Formula & Case & Functional & O-H-Nb angle [°] & H···O distance to the nearest acceptor that the O–H bond points toward [angstrom] & D···A distance (O–H···O, nearest acceptor faced by the bond) [angstrom] & ∠O–H···O (nearest acceptor faced by O–H) [°] \\
\hline
m-ZrO2 & Nb_{Zr}–H_{i} pair, charge +1, C1 symmetry, atom: the defect's H, with 1 O and 1 Nb as neighbours & r2SCAN meta-GGA & 66 & 1.95 & 2.59 & 121 \\